With r2SCAN meta-GGA, we obtain for Ir1 Ni6 Pd1 (P4/mmm) a shear modulus of 101 GPa, a Young's modulus of 263 GPa, a Poisson ratio of 0.30, a density of 11.5 g/cm³, a hydrostatic bulk modulus of 222 GPa and a universal anisotropy index of 0.72. With r2SCAN meta-GGA, we obtain for Fe4 Mn1 Zn1 (P3̄m1) a shear modulus of 52.8 GPa, a Young's modulus of 140 GPa, a Poisson ratio of 0.32, a density of 7.71 g/cm³, a hydrostatic bulk modulus of 129 GPa and a universal anisotropy index of 5.4. With r2SCAN meta-GGA, we obtain for Ni1 Pd2 Ta1 (I4/mmm) a shear modulus of 97.3 GPa, a Young's modulus of 256 GPa, a Poisson ratio of 0.32, a density of 13.2 g/cm³, a hydrostatic bulk modulus of 235 GPa and a universal anisotropy index of 0.76. With r2SCAN meta-GGA, we obtain for Cd1 Cu4 Ho1 (F4̄3m) a shear modulus of 55.2 GPa, a Young's modulus of 143 GPa, a Poisson ratio of 0.30, a density of 9.77 g/cm³, a hydrostatic bulk modulus of 117 GPa and a universal anisotropy index of 0.13. Calculations on Ir1 La1 (Cmcm) with r2SCAN meta-GGA yield a shear modulus of 23.3 GPa, a Young's modulus of 64.4 GPa, a Poisson ratio of 0.39, a density of 11.5 g/cm³, a hydrostatic bulk modulus of 92.8 GPa and a universal anisotropy index of 0.73. Calculations on Ge1 Rh4 Zn5 (C2/m) with r2SCAN meta-GGA yield a shear modulus of 59.5 GPa, a Young's modulus of 160 GPa, a Poisson ratio of 0.34, a density of 9.90 g/cm³, a hydrostatic bulk modulus of 169 GPa and a universal anisotropy index of 1.5. Calculations on C2 S2 Sc1 Y3 (P3m1) with r2SCAN meta-GGA yield a shear modulus of 79.2 GPa, a Young's modulus of 193 GPa, a Poisson ratio of 0.22, a density of 4.55 g/cm³, a hydrostatic bulk modulus of 115 GPa and a universal anisotropy index of 0.07. Calculations on Ba1 Cu1 Ge2 Si1 Sr1 (Fmmm) with r2SCAN meta-GGA yield a shear modulus of 44.1 GPa, a Young's modulus of 105 GPa, a Poisson ratio of 0.19, a density of 5.14 g/cm³, a hydrostatic bulk modulus of 56.8 GPa and a universal anisotropy index of 0.26. With r2SCAN meta-GGA, we obtain for Cu₂Cd Laves phase (P6₃/mmc) a shear modulus of 33.6 GPa, a Young's modulus of 91.9 GPa, a Poisson ratio of 0.37, a density of 9.28 g/cm³, a hydrostatic bulk modulus of 118 GPa and a universal anisotropy index of 0.21. With r2SCAN meta-GGA, we obtain for Nb5 Ta4 Ti1 (P4/mmm) a shear modulus of 42.1 GPa, a Young's modulus of 117 GPa, a Poisson ratio of 0.39, a density of 11.4 g/cm³, a hydrostatic bulk modulus of 173 GPa and a universal anisotropy index of 0.14. Calculations on C₂H₈Ag₂ClN₅O₃S₂ (P1̄) with r2SCAN+rVV10 yield a shear modulus of 7.3 GPa, a Young's modulus of 19.5 GPa, a Poisson ratio of 0.34, a density of 2.87 g/cm³, a hydrostatic bulk modulus of 17.5 GPa and a universal anisotropy index of 2.5. Calculations on Fe1 Hf2 Rh1 (P4/mmm) with r2SCAN meta-GGA yield a shear modulus of 63.3 GPa, a Young's modulus of 169 GPa, a Poisson ratio of 0.34, a density of 13 g/cm³, a hydrostatic bulk modulus of 172 GPa and a universal anisotropy index of 0.05. Calculations on Ca1 Mg4 Pd5 (P4/mmm) with r2SCAN meta-GGA yield a shear modulus of 22.0 GPa, a Young's modulus of 61.2 GPa, a Poisson ratio of 0.39, a density of 6.63 g/cm³, a hydrostatic bulk modulus of 90.9 GPa and a universal anisotropy index of 10. With r2SCAN+rVV10, we obtain for Ba1 Bi2 Mn2 (I4/mmm) a shear modulus of 19.3 GPa, a Young's modulus of 49.9 GPa, a Poisson ratio of 0.29, a density of 7.54 g/cm³, a hydrostatic bulk modulus of 39.6 GPa and a universal anisotropy index of 0.32. Calculations on Ga3 S1 Ti5 (P6₃/mcm) with r2SCAN meta-GGA yield a shear modulus of 93.0 GPa, a Young's modulus of 225 GPa, a Poisson ratio of 0.21, a density of 5.62 g/cm³, a hydrostatic bulk modulus of 129 GPa and a universal anisotropy index of 0.03. With r2SCAN+rVV10, we obtain for Au1 La1 S1 Sn1 (R3̄m) a shear modulus of 14.3 GPa, a Young's modulus of 40.1 GPa, a Poisson ratio of 0.40, a density of 7.57 g/cm³, a hydrostatic bulk modulus of 67.2 GPa and a universal anisotropy index of 1.8. With r2SCAN+rVV10, we obtain for Cu2 Mo1 Te4 (I4̄2m) a shear modulus of 17.9 GPa, a Young's modulus of 44.0 GPa, a Poisson ratio of 0.23, a density of 6.31 g/cm³, a hydrostatic bulk modulus of 25.1 GPa and a universal anisotropy index of 0.90. With r2SCAN+U, we obtain for B2 Co1 Ga1 O6 (R3̄) a shear modulus of 136 GPa, a Young's modulus of 339 GPa, a Poisson ratio of 0.25, a density of 4.98 g/cm³, a hydrostatic bulk modulus of 220 GPa and a universal anisotropy index of 0.61. Calculations on Ag5 Al1 Au6 (Cmmm) with r2SCAN meta-GGA yield a shear modulus of 24.0 GPa, a Young's modulus of 67.8 GPa, a Poisson ratio of 0.41, a density of 14.1 g/cm³, a hydrostatic bulk modulus of 128 GPa and a universal anisotropy index of 1.9. With r2SCAN meta-GGA, we obtain for YPt2Al2 (I4/mmm) a shear modulus of 28.6 GPa, a Young's modulus of 80.2 GPa, a Poisson ratio of 0.40, a density of 9.60 g/cm³, a hydrostatic bulk modulus of 135 GPa and a universal anisotropy index of 2.0. With r2SCAN+rVV10, we obtain for Mg1 Sb1 (Pbca) a shear modulus of 20.0 GPa, a Young's modulus of 51.8 GPa, a Poisson ratio of 0.30, a density of 4.29 g/cm³, a hydrostatic bulk modulus of 41.7 GPa and a universal anisotropy index of 1.1. Calculations on PbCeV2O8 (I-4m2) with r2SCAN meta-GGA yield a shear modulus of 34.1 GPa, a Young's modulus of 93.0 GPa, a Poisson ratio of 0.36, a density of 5.48 g/cm³, a hydrostatic bulk modulus of 108 GPa and a universal anisotropy index of 5.0. Calculations on Fe1 S1 Se1 (P2/m) with r2SCAN meta-GGA yield a shear modulus of 111 GPa, a Young's modulus of 262 GPa, a Poisson ratio of 0.18, a density of 6.14 g/cm³, a hydrostatic bulk modulus of 136 GPa and a universal anisotropy index of 0.22. With r2SCAN meta-GGA, we obtain for Ag1 F5 Mg2 (Cmcm) a shear modulus of 30.2 GPa, a Young's modulus of 80.1 GPa, a Poisson ratio of 0.33, a density of 4.22 g/cm³, a hydrostatic bulk modulus of 70.8 GPa and a universal anisotropy index of 0.55.